| compound | space group | case | functional | result |
|---|---|---|---|---|
| β-PtI2 | - | (010) face, 12.8 Å thick film | HSE06 hybrid DFT | IP 6.09 eV |
| BiSbSe3 | - | manganese replacing bismuth in a sheet, 25% Mn-doped | DFT (PBEsol) | net spin magnetic moment per cell 4 Bohr magnetons; maximum local spin moment 3.581 Bohr magnetons |
| Ni2MnGa | I4/mmm | (100) surface, 7.5 Å film | vdW-DF-C09 | DOS near E_F (about ±0.2 eV) 0.754 states/eV per atom; spin polarization near E_F -9.01 %; maximum local spin moment 3.912 Bohr magnetons |
| ZrHfSi2O8 | I-4m2 | neutral silicon vacancy (site 2 of 2), relative to the pure elements, supercell of 36 atoms | DFT (PBE) | E_f 14.81 eV |